Crystal, Space group, Case, Theory, γ_surf [J/m2]
TiNb3Ni12, Pmm2, "(001) surface, no spin", r2SCAN, 2.35
Zr2HfGe2, #127, (201) face, r2SCAN+rVV10, 2.10
MgCdSi2As4, I-4, (100) surface, r2SCAN, 0.92
Hg3TeS2, #9, (101) face, r2SCAN+rVV10, 0.31
ZnNi8Si2, #12, "(51-1) face, treated as non-magnetic", r2SCAN, 1.86
Sn2Ba3, #127, (102) face, r2SCAN+rVV10, 0.62
Nb4Tl4O13, #216, (110) face, r2SCAN+rVV10, 0.93
Sn11SrBa4O16, #6, (001) face, r2SCAN, 0.39
Au5Pd7, #12, (11-4) face, r2SCAN, 1.30
CaLa2C, P-3m1, (10-13) surface, r2SCAN, 0.60
Zr3Mg3N, #227, (111) face, r2SCAN+rVV10, 1.37
Ta2MgBa3O9, #164, (10-12) face, r2SCAN, 1.02